First-principles data

Fe2NiTe2 in Ibam, sheet, 1 layer | DFT (LDA) | net moment 1.13 μB per atom
MnIr4 in I4/m | DFT (LDA) (remark: not the ground state) | net moment 0.43 μB per atom